Relaxed structures from a DFT study of these cases:
- tetrakis(dimethylamido)hafnium adsorbed on a full inhibitor layer of imidazole (bound by imidazole → C3H3N2* + ½ H2; 6.1 per nm²) on bare W(110)
- the reaction [C3H2N2]H* + Hf(NMe2)4 → [C3H2N2]Hf(NMe2)3* + HNMe2 (Hf(NMe2)4 = tetrakis(dimethylamido)hafnium) at a full inhibitor layer of imidazole (bound by imidazole → C3H3N2* + ½ H2; 6.1 per nm²) on bare W(110)
- the reaction Hf(NMe2)4 → C8H23HfN4* + H* (by C-H scission; Hf(NMe2)4 = tetrakis(dimethylamido)hafnium) at a full inhibitor layer of imidazole (bound by imidazole → C3H3N2* + ½ H2; 6.1 per nm²) on bare W(110)
- the reaction Hf(NMe2)4 → Hf(NMe2)3* + NMe2* (Hf(NMe2)4 = tetrakis(dimethylamido)hafnium) at a full inhibitor layer of imidazole (bound by imidazole → C3H3N2* + ½ H2; 6.1 per nm²) on bare W(110)
- tetrakis(dimethylamido)hafnium adsorbed on a full inhibitor layer of imidazole (bound by imidazole → C3H3N2* + ½ H2; 6.1 per nm²), less one molecule per cell, on bare W(110)
- the reaction [C3H2N2]H* + Hf(NMe2)4 → [C3H2N2]Hf(NMe2)3* + HNMe2 (Hf(NMe2)4 = tetrakis(dimethylamido)hafnium) at a full inhibitor layer of imidazole (bound by imidazole → C3H3N2* + ½ H2; 6.1 per nm²), less one molecule per cell, on bare W(110)
- the reaction Hf(NMe2)4 → C8H23HfN4* + H* (by C-H scission; Hf(NMe2)4 = tetrakis(dimethylamido)hafnium) at a full inhibitor layer of imidazole (bound by imidazole → C3H3N2* + ½ H2; 6.1 per nm²), less one molecule per cell, on bare W(110)
- the reaction Hf(NMe2)4 → Hf(NMe2)3* + NMe2* (Hf(NMe2)4 = tetrakis(dimethylamido)hafnium) at a full inhibitor layer of imidazole (bound by imidazole → C3H3N2* + ½ H2; 6.1 per nm²), less one molecule per cell, on bare W(110)

They can include metastable forms and reference structures, such as a clean host or a free molecule. Learned potentials proposed many of the starting structures, and made any amorphous part.

A slab (C32H48HfN20W84), relaxed in r2SCAN+rVV10 with the first 42 atoms held:
185
Lattice="12.9382 0 0 -5.9863 11.47 0 0 0 30" pbc="T T F"
W 3.862 0.273 6
W 11.586 0.819 6
W 6.373 1.365 6
W 1.159 1.912 6
W 8.883 2.458 6
W 3.669 3.004 6
W -1.545 3.55 6
W 6.179 4.096 6
W 0.965 4.643 6
W 8.69 5.189 6
W 3.476 5.735 6
W -1.738 6.281 6
W 5.986 6.827 6
W 0.772 7.374 6
W 8.497 7.92 6
W 3.283 8.466 6
W -1.931 9.012 6
W 5.793 9.558 6
W 0.579 10.104 6
W -4.635 10.651 6
W 3.09 11.197 6
W 0 0 8.235
W 7.724 0.546 8.235
W 2.51 1.092 8.235
W 10.235 1.639 8.235
W 5.021 2.185 8.235
W -0.193 2.731 8.235
W 7.531 3.277 8.235
W 2.317 3.823 8.235
W 10.042 4.37 8.235
W 4.828 4.916 8.235
W -0.386 5.462 8.235
W 7.338 6.008 8.235
W 2.124 6.554 8.235
W -3.09 7.101 8.235
W 4.635 7.647 8.235
W -0.579 8.193 8.235
W 7.145 8.739 8.235
W 1.931 9.285 8.235
W -3.283 9.832 8.235
W 4.441 10.378 8.235
W -0.772 10.924 8.235
W 6.407 1.354 10.45
W -1.76 6.296 10.449
W 3.295 8.452 10.438
W -1.929 9.003 10.431
W 3.853 0.271 10.474
W 11.569 0.82 10.473
W 1.155 1.908 10.491
W 8.881 2.467 10.477
W 3.676 3.013 10.479
W -1.533 3.542 10.452
W 6.172 4.093 10.476
W 0.957 4.649 10.46
W 8.694 5.186 10.463
W 3.473 5.723 10.517
W 5.986 6.809 10.485
W 0.798 7.367 10.464
W 8.492 7.924 10.463
W 5.792 9.556 10.475
W 0.58 10.097 10.474
W -4.645 10.651 10.479
W 3.094 11.191 10.501
W 5.037 2.198 12.61
W -0.172 2.771 12.639
W -0.444 5.473 12.584
W 7.351 6.008 12.604
W 7.128 8.722 12.628
W -3.309 9.832 12.632
W -0.767 10.906 12.64
W 0.02 0.003 12.658
W 7.71 0.572 12.662
W 2.504 1.088 12.699
W 10.252 1.68 12.712
W 7.478 3.236 12.717
W 2.361 3.743 12.694
W 10.052 4.39 12.676
W 2.079 6.58 12.681
W -3.108 7.086 12.732
W 4.563 7.659 12.679
W -0.61 8.245 12.652
W 1.918 9.258 12.684
W 4.462 10.323 12.705
W 4.82 4.997 12.807
C 0.549 4.132 14.229
N 1.025 5.492 14.281
C 5.734 6.256 14.342
N 6.453 7.492 14.269
C 3.89 2.607 14.358
N 0.439 11.237 14.425
N 1.085 0.109 14.548
N 3.76 4.015 14.459
C 1.412 10.244 14.48
C -3.784 10.755 14.508
C 10.207 0.825 14.71
C 9.333 4.074 14.67
C -1.315 8.091 14.686
N 8.083 3.554 14.798
N -2.511 7.465 14.844
N 4.646 11.003 14.75
N 0.138 3.85 15.543
N 3.535 2.128 15.613
C 0.759 5.971 15.567
C 6.812 7.872 15.568
C 6.317 0.364 15.682
H -0.549 3.121 15.685
N 5.72 5.975 15.702
H 7.383 8.77 15.742
H 3.436 1.147 15.823
H 5.656 1.195 15.849
C 3.336 4.317 15.757
H 1.052 6.97 15.827
N 1.799 10.189 15.806
N -3.367 10.654 15.824
C 0.81 0.438 15.863
N 9.746 4.388 15.934
N -0.92 8.483 15.934
N 10.059 1.204 16.018
H -0.045 1.032 16.132
C 7.719 3.567 16.113
H -2.361 4.933 16.114
H 5.303 5.138 16.075
H 3.137 5.329 16.059
H -0.052 8.968 16.116
H 2.682 9.78 16.078
H -2.666 9.991 16.126
C 4.79 10.6 16.053
C -2.837 7.443 16.173
H 9.649 2.079 16.314
C 0.191 4.998 16.31
H 5.151 9.616 16.31
C 3.176 3.162 16.444
H 6.768 3.184 16.443
C 6.362 6.934 16.432
H 9.183 7.008 16.531
C 1.17 11.197 16.529
C -4.265 11.294 16.662
C 10.41 0.167 16.864
C 8.744 4.1 16.853
C -1.843 8.069 16.882
H 3.608 7.599 16.993
H -0.118 5.013 17.343
H 2.81 2.997 17.446
H 6.456 6.867 17.504
H 1.381 11.367 17.573
H 2.328 6.599 17.699
H -4.17 11.267 17.736
H 10.378 0.259 17.937
H 8.849 4.285 17.909
C 2.989 7.45 17.892
H -1.715 8.245 17.937
H 2.35 8.343 18.005
H 5.433 2.859 18.211
H 5.896 4.567 18.266
H 5.287 8.635 18.619
C 5.677 3.695 18.884
H 0.136 3.68 19.073
N 3.786 7.215 19.082
H -0.254 6.128 19.247
H 6.598 3.421 19.423
C 4.586 8.372 19.424
H 3.955 9.26 19.596
N 4.595 3.978 19.791
H 1.554 2.987 19.861
C 0.799 3.772 19.947
N 1.419 5.075 20.022
H 3.951 1.971 20.075
C 0.434 6.135 20.107
H 0.92 7.118 20.114
Hf 3.401 5.561 20.208
H 5.161 8.186 20.333
C 4.293 2.847 20.648
H 0.188 3.554 20.837
H -0.182 6.059 21.017
H 5.169 2.537 21.238
H 3.5 3.098 21.366
N 3.847 6.096 22.122
H 5.633 5.019 22.329
H 2.103 7.265 22.276
C 4.983 5.677 22.911
C 2.963 6.957 22.879
H 5.585 6.536 23.242
H 3.475 7.873 23.211
H 4.673 5.134 23.818
H 2.572 6.457 23.777

A slab (C24H24N16W84), relaxed in r2SCAN+rVV10 with the first 42 atoms held:
148
Lattice="12.9382 0 0 -5.9863 11.47 0 0 0 25" pbc="T T F"
W 3.862 0.273 6
W 11.586 0.819 6
W 6.373 1.365 6
W 1.159 1.912 6
W 8.883 2.458 6
W 3.669 3.004 6
W -1.545 3.55 6
W 6.179 4.096 6
W 0.965 4.643 6
W 8.69 5.189 6
W 3.476 5.735 6
W -1.738 6.281 6
W 5.986 6.827 6
W 0.772 7.374 6
W 8.497 7.92 6
W 3.283 8.466 6
W -1.931 9.012 6
W 5.793 9.558 6
W 0.579 10.104 6
W -4.635 10.651 6
W 3.09 11.197 6
W 0 0 8.235
W 7.724 0.546 8.235
W 2.51 1.092 8.235
W 10.235 1.639 8.235
W 5.021 2.185 8.235
W -0.193 2.731 8.235
W 7.531 3.277 8.235
W 2.317 3.823 8.235
W 10.042 4.37 8.235
W 4.828 4.916 8.235
W -0.386 5.462 8.235
W 7.338 6.008 8.235
W 2.124 6.554 8.235
W -3.09 7.101 8.235
W 4.635 7.647 8.235
W -0.579 8.193 8.235
W 7.145 8.739 8.235
W 1.931 9.285 8.235
W -3.283 9.832 8.235
W 4.441 10.378 8.235
W -0.772 10.924 8.235
W 6.408 1.354 10.45
W 3.295 8.451 10.437
W -1.928 9.002 10.43
W 3.854 0.271 10.473
W 11.57 0.821 10.472
W 1.155 1.909 10.492
W 8.88 2.468 10.478
W 3.675 3.013 10.478
W -1.533 3.543 10.452
W 6.171 4.094 10.477
W 0.958 4.65 10.462
W 8.694 5.186 10.464
W 3.472 5.723 10.518
W -1.759 6.294 10.452
W 5.985 6.81 10.485
W 0.798 7.366 10.465
W 8.493 7.923 10.461
W 5.792 9.557 10.473
W 0.581 10.096 10.473
W -4.645 10.652 10.477
W 3.094 11.191 10.5
W 5.037 2.197 12.607
W -0.172 2.772 12.639
W -0.442 5.472 12.591
W 7.35 6.01 12.603
W 7.127 8.726 12.624
W -3.308 9.832 12.629
W -0.766 10.905 12.639
W 0.02 0.004 12.656
W 7.709 0.572 12.662
W 2.506 1.087 12.698
W 10.251 1.681 12.709
W 7.476 3.238 12.721
W 2.362 3.744 12.698
W 10.049 4.389 12.679
W 2.079 6.579 12.687
W -3.109 7.086 12.73
W 4.562 7.66 12.676
W -0.609 8.243 12.651
W 1.919 9.257 12.683
W 4.461 10.325 12.704
W 4.82 4.998 12.808
C 0.553 4.136 14.234
N 1.035 5.493 14.302
C 5.737 6.259 14.34
N 6.45 7.499 14.262
C 3.896 2.604 14.354
N 0.443 11.233 14.425
N 1.085 0.105 14.546
N 3.766 4.011 14.466
C 1.411 10.234 14.48
C -3.782 10.753 14.504
C 10.202 0.827 14.706
C 9.318 4.074 14.672
C -1.314 8.079 14.683
N 8.069 3.556 14.812
N -2.515 7.461 14.839
N 4.642 11.005 14.75
N 0.142 3.836 15.544
N 3.549 2.116 15.606
C 0.783 5.951 15.601
C 6.812 7.884 15.557
C 6.323 0.36 15.682
H -0.555 3.115 15.673
N 5.729 5.983 15.701
H 7.381 8.784 15.727
H 3.454 1.133 15.811
H 5.668 1.195 15.847
C 3.356 4.304 15.77
N 1.794 10.174 15.808
N -3.362 10.653 15.82
C 0.812 0.432 15.861
N 9.744 4.392 15.93
H 1.097 6.939 15.887
N -0.917 8.467 15.93
N 10.055 1.212 16.011
H -0.044 1.025 16.132
C 7.717 3.577 16.132
H -2.359 4.934 16.1
H 5.334 5.136 16.075
H 3.161 5.313 16.085
H -0.048 8.95 16.111
H 2.676 9.765 16.079
H -2.662 9.989 16.121
C 4.784 10.607 16.055
C -2.842 7.443 16.168
H 9.647 2.088 16.304
C 0.208 4.971 16.33
H 5.143 9.624 16.317
C 6.37 6.946 16.425
C 3.206 3.143 16.45
H 6.768 3.2 16.482
H 9.175 7.013 16.525
C 1.169 11.187 16.53
C -4.26 11.291 16.659
C 10.406 0.179 16.861
C 8.751 4.109 16.859
C -1.844 8.061 16.877
H 2.842 2.965 17.449
H -0.095 4.968 17.366
H 6.48 6.88 17.495
H 1.378 11.355 17.574
H -4.161 11.267 17.732
H 10.375 0.277 17.934
H 8.869 4.294 17.913
H -1.714 8.233 17.933

A slab (C32H48HfN20W84), relaxed in r2SCAN+rVV10 with the first 42 atoms held:
185
Lattice="12.9382 0 0 -5.9863 11.47 0 0 0 30" pbc="T T F"
W 3.862 0.273 6
W 11.586 0.819 6
W 6.373 1.365 6
W 1.159 1.912 6
W 8.883 2.458 6
W 3.669 3.004 6
W -1.545 3.55 6
W 6.179 4.096 6
W 0.965 4.643 6
W 8.69 5.189 6
W 3.476 5.735 6
W -1.738 6.281 6
W 5.986 6.827 6
W 0.772 7.374 6
W 8.497 7.92 6
W 3.283 8.466 6
W -1.931 9.012 6
W 5.793 9.558 6
W 0.579 10.104 6
W -4.635 10.651 6
W 3.09 11.197 6
W 0 0 8.235
W 7.724 0.546 8.235
W 2.51 1.092 8.235
W 10.235 1.639 8.235
W 5.021 2.185 8.235
W -0.193 2.731 8.235
W 7.531 3.277 8.235
W 2.317 3.823 8.235
W 10.042 4.37 8.235
W 4.828 4.916 8.235
W -0.386 5.462 8.235
W 7.338 6.008 8.235
W 2.124 6.554 8.235
W -3.09 7.101 8.235
W 4.635 7.647 8.235
W -0.579 8.193 8.235
W 7.145 8.739 8.235
W 1.931 9.285 8.235
W -3.283 9.832 8.235
W 4.441 10.378 8.235
W -0.772 10.924 8.235
W 3.301 8.474 10.425
W -1.922 8.992 10.442
W 3.856 0.27 10.476
W 11.572 0.827 10.472
W 6.398 1.359 10.451
W 1.16 1.893 10.473
W 8.879 2.471 10.472
W 3.664 3.012 10.485
W -1.536 3.55 10.46
W 6.167 4.095 10.476
W 0.947 4.631 10.456
W 8.695 5.191 10.471
W 3.475 5.728 10.478
W -1.741 6.286 10.475
W 5.987 6.818 10.486
W 0.793 7.36 10.452
W 8.493 7.923 10.465
W 5.804 9.566 10.47
W 0.577 10.096 10.473
W -4.64 10.649 10.475
W 3.09 11.196 10.495
W 5.016 2.212 12.646
W 2.317 3.82 12.643
W 7.335 6.025 12.616
W 2.088 6.588 12.581
W 4.593 7.695 12.645
W 7.129 8.725 12.641
W -3.294 9.837 12.624
W -0.756 10.91 12.632
W 0.034 0 12.689
W 7.702 0.59 12.666
W 2.535 1.081 12.676
W 10.22 1.681 12.718
W -0.204 2.697 12.681
W 7.454 3.246 12.7
W 10.05 4.397 12.659
W -0.365 5.499 12.704
W -3.12 7.083 12.741
W -0.592 8.185 12.689
W 1.911 9.289 12.694
W 4.473 10.365 12.69
W 4.791 5.008 12.769
H 2.833 7.895 13.772
C 5.662 6.276 14.338
N 6.419 7.494 14.284
C 3.846 2.677 14.383
N 3.611 4.071 14.418
N 0.439 11.257 14.422
C 1.36 10.218 14.503
C -3.748 10.79 14.496
C 10.09 0.806 14.709
C -0.066 3.551 14.658
N 8.016 3.679 14.714
C 9.311 4.093 14.67
C -1.338 8.019 14.7
N -5.013 11.32 14.671
N -0.238 4.893 14.779
N -2.562 7.448 14.829
N 4.507 10.977 14.755
N 3.479 2.231 15.643
C 6.733 7.874 15.592
C 6.267 0.352 15.69
C 3.119 4.408 15.685
N 5.57 6.021 15.695
H 5.647 1.217 15.847
H 7.31 8.763 15.787
N 1.664 10.112 15.841
N -3.199 10.714 15.765
H 3.449 1.258 15.905
N 0.042 3.073 15.93
H 2.814 5.414 15.921
H -2.33 10.231 15.95
N 9.923 1.186 16.008
C 7.578 3.675 16.009
N 9.666 4.33 15.962
N -0.962 8.408 15.956
C -5.244 11.468 16.021
H 0.221 2.106 16.147
C -0.203 5.239 16.105
H 5.106 5.206 16.066
C -2.93 7.455 16.15
C 4.609 10.574 16.062
H -2.363 4.673 16.25
H -0.066 8.83 16.16
H 2.494 9.638 16.165
H 9.608 2.095 16.315
H 6.583 3.362 16.273
H 4.944 9.585 16.333
H 12.715 0.28 16.412
C 3.044 3.279 16.427
H -0.291 6.254 16.444
C 6.212 6.963 16.445
H 9.079 7.032 16.491
C 1.036 11.121 16.563
C -4.133 11.062 16.707
C -0.032 4.099 16.841
C 8.599 4.092 16.815
C 10.239 0.157 16.865
C -1.935 8.045 16.878
H 2.684 3.127 17.43
H 6.263 6.901 17.521
H 1.193 11.242 17.622
H -3.946 10.988 17.767
H 10.163 0.286 17.934
H 0.042 3.942 17.903
H 8.665 4.215 17.89
H -1.822 8.203 17.937
H 6.626 1.9 18.149
H 5.327 3.104 18.06
H -2.479 5.549 18.487
C 5.83 2.377 18.727
H 5.074 1.602 18.963
H -1.975 3.924 18.99
H 8.341 0.24 19.285
C -2.383 4.867 19.354
H 8.405 6.453 19.367
H 11.718 0.676 19.647
N 9.863 1.696 19.754
N 6.363 3.002 19.903
H 4.884 4.52 20.034
N 9.294 4.632 19.999
H -1.641 5.334 20.026
C 8.875 0.73 20.111
C 11.196 1.444 20.247
H -1.135 2.354 20.224
C 8.618 5.876 20.288
Hf 8.321 2.887 20.597
C 5.333 3.705 20.631
H 7.66 5.699 20.79
H 9.151 0.014 20.894
H 4.507 3.036 20.928
H 9.21 6.534 20.945
H 11.195 1.071 21.285
H 5.735 4.15 21.546
H 6.826 1.615 22.639
N 8.306 3.107 22.62
H 9.751 4.583 22.922
C 7.375 2.26 23.336
C 9.063 3.964 23.5
H 6.631 2.848 23.898
H 7.883 1.601 24.055
H 8.408 4.633 24.08
H 9.653 3.387 24.227

A slab (C32H48HfN20W84), relaxed in r2SCAN+rVV10 with the first 42 atoms held:
185
Lattice="12.9382 0 0 -5.9863 11.47 0 0 0 30" pbc="T T F"
W 3.862 0.273 6
W 11.586 0.819 6
W 6.373 1.365 6
W 1.159 1.912 6
W 8.883 2.458 6
W 3.669 3.004 6
W -1.545 3.55 6
W 6.179 4.096 6
W 0.965 4.643 6
W 8.69 5.189 6
W 3.476 5.735 6
W -1.738 6.281 6
W 5.986 6.827 6
W 0.772 7.374 6
W 8.497 7.92 6
W 3.283 8.466 6
W -1.931 9.012 6
W 5.793 9.558 6
W 0.579 10.104 6
W -4.635 10.651 6
W 3.09 11.197 6
W 0 0 8.235
W 7.724 0.546 8.235
W 2.51 1.092 8.235
W 10.235 1.639 8.235
W 5.021 2.185 8.235
W -0.193 2.731 8.235
W 7.531 3.277 8.235
W 2.317 3.823 8.235
W 10.042 4.37 8.235
W 4.828 4.916 8.235
W -0.386 5.462 8.235
W 7.338 6.008 8.235
W 2.124 6.554 8.235
W -3.09 7.101 8.235
W 4.635 7.647 8.235
W -0.579 8.193 8.235
W 7.145 8.739 8.235
W 1.931 9.285 8.235
W -3.283 9.832 8.235
W 4.441 10.378 8.235
W -0.772 10.924 8.235
W -1.76 6.293 10.447
W 3.294 8.454 10.443
W -1.93 9.004 10.428
W 3.855 0.27 10.477
W 11.57 0.823 10.472
W 6.409 1.356 10.452
W 1.156 1.909 10.494
W 8.882 2.467 10.48
W 3.677 3.013 10.478
W -1.533 3.542 10.452
W 6.173 4.094 10.475
W 0.959 4.652 10.458
W 8.692 5.187 10.462
W 3.473 5.718 10.514
W 5.982 6.811 10.49
W 0.798 7.366 10.462
W 8.49 7.925 10.462
W 5.796 9.559 10.469
W 0.581 10.098 10.477
W -4.643 10.653 10.479
W 3.093 11.192 10.499
W 5.043 2.195 12.607
W -0.172 2.774 12.639
W -0.438 5.474 12.584
W 7.35 6.01 12.605
W -0.621 8.239 12.636
W 7.129 8.727 12.628
W -3.308 9.834 12.634
W -0.758 10.9 12.639
W 0.028 0.012 12.665
W 7.717 0.571 12.665
W 2.514 1.088 12.703
W 10.251 1.684 12.723
W 7.48 3.239 12.722
W 2.359 3.758 12.689
W 10.048 4.393 12.677
W 2.059 6.575 12.697
W -3.109 7.085 12.73
W 4.586 7.67 12.677
W 1.921 9.271 12.715
W 4.48 10.34 12.685
W 4.826 4.99 12.798
H 2.788 7.884 13.869
C 0.541 4.137 14.241
C 3.854 2.591 14.338
N 1.021 5.489 14.32
C 5.749 6.247 14.337
N 6.464 7.49 14.268
N 0.426 11.259 14.43
N 3.766 4.005 14.453
C 1.411 10.281 14.493
C -3.784 10.746 14.515
N 1.081 0.093 14.561
C 10.194 0.806 14.718
C 9.333 4.07 14.671
C -1.302 8.089 14.673
N 4.66 10.992 14.735
N 8.082 3.552 14.804
N -2.496 7.458 14.832
N 0.127 3.827 15.545
N 3.492 2.112 15.589
C 0.774 5.937 15.622
C 6.842 7.855 15.564
C 6.285 0.386 15.684
H -0.548 3.087 15.679
N 5.746 5.961 15.697
H 7.418 8.75 15.74
H 3.397 1.131 15.803
H 5.612 1.208 15.846
C 3.358 4.305 15.756
N 1.79 10.236 15.823
N -3.367 10.638 15.831
C 0.803 0.411 15.877
N 9.762 4.357 15.935
H 1.087 6.922 15.917
N -0.908 8.483 15.919
N 10.029 1.155 16.032
C 4.806 10.566 16.031
C 7.743 3.528 16.126
H -2.329 4.875 16.119
H 5.379 5.097 16.063
H 3.192 5.318 16.075
H -0.044 8.975 16.1
H 2.68 9.849 16.105
H -2.658 9.982 16.13
H -0.057 0.996 16.151
C -2.817 7.43 16.161
C 0.198 4.951 16.344
H 5.185 9.585 16.273
H 9.573 1.998 16.36
C 3.172 3.146 16.432
C 6.404 6.91 16.425
H 6.807 3.117 16.472
H 9.21 6.979 16.519
C 1.142 11.236 16.539
C -4.268 11.267 16.672
C 10.4 0.111 16.858
C 8.783 4.036 16.863
C -1.826 8.063 16.868
H 2.799 2.975 17.429
H -0.106 4.939 17.38
H 6.528 6.83 17.492
H 1.356 11.426 17.577
H -4.172 11.233 17.746
H 10.348 0.187 17.932
H 8.921 4.158 17.926
H -1.694 8.235 17.923
H 6.402 4.536 18.459
H 4.874 5.398 18.697
H -2.549 6.091 18.692
H 8.422 7.614 18.667
H 4.925 3.63 18.813
H 7.018 1.938 18.997
C 5.479 4.55 19.056
H 8.421 0.767 19.414
C 7.992 1.763 19.434
C 8.264 7.383 19.732
C -2.737 5.979 19.771
H 7.191 7.433 19.935
H 10.586 2.306 19.999
H -2.339 5.006 20.073
N 8.79 6.081 20.087
N 8.526 2.709 20.257
H -2.148 6.753 20.288
H -4.187 8.186 20.308
N 5.78 4.655 20.47
C 9.832 2.363 20.796
Hf 7.754 4.53 20.907
H 3.977 5.599 21.037
H 3.953 3.833 21.144
H 9.799 1.387 21.299
C 4.59 4.72 21.284
H 10.16 3.106 21.531
H 4.857 4.782 22.341
N 8.012 4.652 22.914
H 7.104 2.751 22.986
H 8.965 6.493 23.169
C 7.559 3.491 23.657
C 8.633 5.64 23.763
H 8.386 2.989 24.181
H 9.508 5.232 24.292
H 6.803 3.757 24.411
H 7.937 6.01 24.531

A slab (C32H48HfN20W84), relaxed in r2SCAN+rVV10 with the first 42 atoms held:
185
Lattice="12.9382 0 0 -5.9863 11.47 0 0 0 30" pbc="T T F"
W 3.862 0.273 6
W 11.586 0.819 6
W 6.373 1.365 6
W 1.159 1.912 6
W 8.883 2.458 6
W 3.669 3.004 6
W -1.545 3.55 6
W 6.179 4.096 6
W 0.965 4.643 6
W 8.69 5.189 6
W 3.476 5.735 6
W -1.738 6.281 6
W 5.986 6.827 6
W 0.772 7.374 6
W 8.497 7.92 6
W 3.283 8.466 6
W -1.931 9.012 6
W 5.793 9.558 6
W 0.579 10.104 6
W -4.635 10.651 6
W 3.09 11.197 6
W 0 0 8.235
W 7.724 0.546 8.235
W 2.51 1.092 8.235
W 10.235 1.639 8.235
W 5.021 2.185 8.235
W -0.193 2.731 8.235
W 7.531 3.277 8.235
W 2.317 3.823 8.235
W 10.042 4.37 8.235
W 4.828 4.916 8.235
W -0.386 5.462 8.235
W 7.338 6.008 8.235
W 2.124 6.554 8.235
W -3.09 7.101 8.235
W 4.635 7.647 8.235
W -0.579 8.193 8.235
W 7.145 8.739 8.235
W 1.931 9.285 8.235
W -3.283 9.832 8.235
W 4.441 10.378 8.235
W -0.772 10.924 8.235
W 6.391 1.374 10.43
W 3.662 2.973 10.447
W -1.914 8.975 10.437
W 3.862 0.248 10.467
W 11.578 0.824 10.49
W 1.162 1.9 10.545
W 8.863 2.458 10.458
W -1.533 3.555 10.459
W 6.166 4.112 10.452
W 0.955 4.644 10.477
W 8.69 5.181 10.454
W 3.48 5.712 10.458
W -1.744 6.302 10.487
W 5.986 6.844 10.462
W 0.782 7.378 10.471
W 8.49 7.91 10.469
W 3.295 8.47 10.482
W 5.793 9.581 10.505
W 0.578 10.104 10.484
W -4.636 10.645 10.48
W 3.104 11.185 10.46
W 5.017 2.179 12.545
W 10.166 1.632 12.571
W 4.778 4.9 12.597
W 2.103 6.526 12.623
W -3.267 9.793 12.595
W -0.774 10.89 12.576
W 7.683 0.598 12.721
W -0.24 2.704 12.701
W 7.477 3.286 12.67
W 10.004 4.419 12.672
W -0.428 5.436 12.656
W 7.24 5.999 12.67
W -3.143 7.054 12.701
W 4.562 7.658 12.688
W 7.156 8.75 12.706
W 1.94 9.396 12.664
W 4.499 10.36 12.749
W 2.56 1.092 12.775
W 2.223 3.823 12.757
W -5.913 11.418 12.793
W -0.501 8.195 12.919
C 11.694 1.561 14.258
C 3.578 2.293 14.291
N 4.068 3.657 14.251
C 1.309 8.093 14.336
N 11.367 0.159 14.395
C 1.004 3.909 14.545
C -3.626 10.504 14.53
N 1.442 0.073 14.592
C 3.509 7.262 14.626
H 5.289 0.255 14.715
N 7.354 0.586 14.739
C 9.236 4.064 14.692
N -0.025 4.811 14.684
C 7.037 6.807 14.665
N 2.087 6.879 14.679
C 3.531 8.763 14.684
N 7.987 3.536 14.76
N -2.739 7.335 14.834
C -1.457 7.769 14.782
N 7.041 8.158 14.802
N 2.119 9.194 14.85
H 4.118 6.719 15.338
C 6.185 0.091 15.357
H 9.171 1.38 15.375
H 4.204 9.168 15.442
H 1.765 6.33 15.47
H 0.194 10.448 15.53
C 8.445 0.612 15.643
N 3.716 1.951 15.644
N 11.632 2.05 15.556
C 4.425 4.024 15.55
H 3.047 11.146 15.632
H -1.183 3.024 15.781
N 1.322 3.523 15.834
H 4.838 4.994 15.753
N -3.263 10.243 15.817
C 5.277 11.38 15.76
C 1.258 0.399 15.932
N 6.757 6.307 15.909
H 3.48 1.041 16.007
H 2.033 2.84 16.043
N 9.619 4.237 15.992
C -0.279 4.995 16.021
C 7.619 3.369 16.064
H 6.87 5.328 16.144
C -3.124 7.188 16.133
N -1.057 7.916 16.093
C 6.803 8.488 16.108
H -2.715 9.443 16.089
H 0.634 1.206 16.241
H 5.058 10.412 16.155
H 5.984 0.598 16.312
H 6.686 2.907 16.337
H 10.457 4.721 16.266
H -0.077 7.963 16.345
C 4.241 2.979 16.385
H -0.991 5.71 16.391
H 8.837 6.86 16.422
C 11.373 1.064 16.453
H 6.83 9.506 16.457
H 8.125 0.831 16.679
C 0.564 4.188 16.744
C -3.973 11.042 16.695
C 6.625 7.337 16.824
C 8.635 3.816 16.864
C -2.081 7.532 16.951
Hf 1.884 9.702 17.061
H -1.304 10.677 17.054
H 3.791 7.315 17.15
H 4.433 2.883 17.442
H 2.755 5.905 17.395
H 11.318 1.251 17.511
H 0.673 4.045 17.807
C 2.993 6.912 17.774
N 1.828 7.78 17.787
H -3.881 10.955 17.765
H 8.748 3.857 17.934
H 6.485 7.16 17.878
H -1.998 7.555 18.023
H 4.822 8.88 18.017
C -1.028 10.691 18.1
N 3.415 10.429 18.246
N 0.342 10.291 18.29
H 4.77 0.235 18.496
H 0.543 6.243 18.452
C 4.62 9.744 18.65
H -1.717 10.015 18.632
H 5.502 10.404 18.582
C 0.873 7.249 18.743
H 8.308 0.677 18.809
H 3.398 6.789 18.791
H -0.003 7.887 18.811
H 10.059 0.861 18.918
C 9.232 0.15 19.053
H 1.316 7.166 19.748
H 4.566 9.394 19.695
C 0.601 10.226 19.724
H 1.587 9.813 19.935
H 3.218 11.38 20.129
H -0.143 9.589 20.225
H 0.534 11.22 20.188
